Calculated properties

gas-phase reaction MoH2Cp2 → MoCp2 + H2 by PBE0-D3(BJ)//ωB97M-V (remark: the same calculation in ωB97M-V missed its lab check on main-group barriers; a bond opens before this saddle, over an unknown barrier; the products need a change of spin) -> activation enthalpy at 298 K (one step) 151.0 kJ/mol
dissociation of adsorbed CH₃N(CH)CH₃ into adsorbed N(CH₃)₂ and CH on the Al-terminated Al₃Ti(110) surface by harmonic transition-state theory on RPBE//rev-vdW-DF2 -> log10 of the forward rate constant in s⁻¹ (200 °C) 8.1, log10 of the forward rate constant in s⁻¹ (300 °C) 9.1, log10 of the forward rate constant in s⁻¹ (400 °C) 9.8, log10 of the backward rate constant in s⁻¹ (300 °C, per site at unit coverages) 1.5
AlN(0001), with NH2 on three in four of the top Al atoms and NH3 on the rest, MoO2Cl2 adsorbed, 1.00 nm² cell by transition-state theory on HSE06-D3(BJ)//r2SCAN+rVV10 (remark: not checked against measurements; includes a surface proton's move; the polar slab has an unscreened field) -> Arrhenius activation energy of molecular desorption (250 °C) 1.03 eV, log10 of the rate constant of molecular desorption in s⁻¹ (150 °C) 7.0, log10 of the rate constant of molecular desorption in s⁻¹ (250 °C) 9.3, log10 of the rate constant of molecular desorption in s⁻¹ (350 °C) 10.9, log10 of the rate constant of molecular desorption in s⁻¹ (450 °C) 12.0
CH2CHO adsorbed on Mo(110) by rev-vdW-DF2 -> shortest bond from adsorbate C to surface Mo 2.29 Å, shortest bond from adsorbate H to surface Mo 2.15 Å, shortest bond from adsorbate O to surface Mo 2.12 Å, longest C-H bond length within the adsorbate 1.14 Å, C-C bond length within the adsorbate 1.45 Å, C-O bond length within the adsorbate 1.39 Å
AlN (wurtzite), Ca content 12.5% and Ti content 12.5% of cation sites, stress-free, one Al₃₆Ca₆Ti₆N₄₈ SQS, homogeneous ferroelectric reversal along the path through the layered-hexagonal nonpolar reference by LDA (remark: the same calculation in r2SCAN+rVV10 missed its lab check; real films switch at far lower fields) -> intrinsic coercive field from the path's steepest slope (forward) 18.0 MV/cm, intrinsic coercive field from the path's steepest slope (backward) 16.1 MV/cm
F interstitial in amorphous InGaZnO₄ (cooling rate 270 K/ps), site of a twofold-coordinated fluoride anion at charge -1, F–Ga and F–In distances of 1.98 and 2.18 Å respectively, Fermi energy at the conduction band edge, with respect to ½F₂ by HISS (remark: a learned potential made the glass; not checked against measurements; one site in one model) -> formation energy (charge -1) -4.03 eV
vacancy of S beside a vacancy of S in the same plane in free-standing monolayer MoSSe (Janus 2H) by HSE06 (remark: the same atoms are lower as another defect; not checked against measurements) -> formation energy when neutral (from α-S) 6.25 eV
two-atom system of uncharged Mg and Ca in free space, most stable electronic state found, E = 0 for the dissociated atoms by scalar-relativistic PBE0 (remark: not checked against measurements) -> interaction energy (0.4 Å apart) 1119.5 eV, interaction energy (0.45 Å apart) 810.6 eV, interaction energy (0.5 Å apart) 596.1 eV, interaction energy (0.6 Å apart) 344.1 eV, interaction energy (0.7 Å apart) 216.4 eV, interaction energy (0.8 Å apart) 146.4 eV
RuCl₄* + AlCl₃* → AlCl₄* + RuCl₃* step on the (100) surface of RuAl with Al termination by rev-vdW-DF2 (remark: this method puts whole depositions too far uphill; a bond is so stretched that an adsorbate may be little more than its pieces) -> reaction energy (each species adsorbed separately) -0.26 eV
In-Ga-Zn oxide (amorphous, 2:3:1 metal atomic ratio), Ga atom (neighbours O at 1.87, 1.89, 1.92 and 2.00 Å; H at 1.68 Å; nearest metal Ga at 2.94 Å; 1.68 Å from the defect) at an O vacancy holding two H (charge +2; as one H on metal and a hydroxyl; the missing O was bonded to 1 In and 2 Ga; nearest metals Ga at 2.0 Å, In at 2.0 Å, Ga at 2.5 Å, Zn at 3.5 Å and Ga at 3.5 Å) by r2SCAN ΔSCF (remark: not checked against measurements; a learned potential made the glass; without the cell's charged background, about 0.2 eV higher per unit of positive charge) -> core-level Ga 2p binding-energy shift (relative to its element's mean in the defect-free film) -0.15 eV
Al-terminated D022 Al3Nb(001) with a flat, clean surface, primitive surface cell by LAK + Boltzmann transport (remark: the same calculation in r2SCAN missed its lab check on pure metals) -> diffuseness 1 - p of electron scattering (share of drift momentum lost, 0 if specular) 0.020, added resistivity times thickness per surface of a thick film 2.94 μΩ cm nm, diffuseness 1 - p of electron scattering (share of drift momentum lost, 0 if specular) (before relaxation) 0.023, added resistivity times thickness per surface of a thick film (if it were fully diffuse) 147.48 μΩ cm nm
amorphous HfO₂ film surface with an areal OH density of 6.7/nm², reaction O-H* + HfCp2Cl2 → O-Hf(C5H5)Cl2* + CpH (HfCp2Cl2 = dichlorobis(cyclopentadienyl)hafnium) at a full inhibitor layer of aniline (bound by aniline + OH* → C6H6N* + H2O; 4.2 per nm²), in-plane cell area 1.19 nm² by r2SCAN+rVV10 (remark: not checked against measurements; from a constrained structure, not a true saddle; one patch of a glass that a learned potential made) -> transition-state energy (relative to the separated reactants) 4.90 eV, activation barrier (from the adsorbed state) 5.64 eV, shift of the transition-state energy by the inhibitor (inhibited less uninhibited surface, each at its best site) 5.61 eV
α-quartz silicon dioxide in P3₂21, No. 154, V_Si, μ_tot(q = -3) = 1 μB, μ_tot(q = -4) = 0 μB, q = -4 in a metastable atomic configuration by DD-r2SCAN (remark: an unsure charge correction; such values missed their lab check) -> vertical emission energy if radiative (electron capture at charge -3) 1.45 eV, vertical photoionization energy (electron release from charge -4) 4.97 eV, vertical emission energy if radiative (hole capture at charge -4) 5.61 eV, vertical photoionization energy (hole release from charge -3) 9.14 eV
gaseous IrH(chd)⁺, doublet, cation of: (1,3-cyclohexadiene)hydridoiridium by ωB97X-D3(BJ) -> zero-point energy 3.650 eV
mono-H-terminated Si(111), one H per top-layer Si, etch step (*Si)2SiF2 → the surface without it + SiF2(g) (SiF2 leaving; once the site has reacted with 1 HF), 1.15 nm² slab cell by r2SCAN+rVV10 -> zero-point correction to the reaction energy (to the separated products) -0.12 eV
adsorbed layer of P atoms on Ru(0001), slab cell with a surface area of 1.02 nm² by r2SCAN+rVV10//rev-vdW-DF2 (remark: at best metastable in rev-vdW-DF2; a forced packing, past saturation) -> mean formation energy per adsorbate (16.7 per nm², against PH3(g) and H2(g)) -1.07 eV, mean formation energy per adsorbate (17.7 per nm², against PH3(g) and H2(g)) -0.93 eV